Simulation summary

formula, symmetry, system, method, volume per atom [A^3/atom]
Ga2Si2O7, Fd-3m, at 6 GPa, r2SCAN, 8.4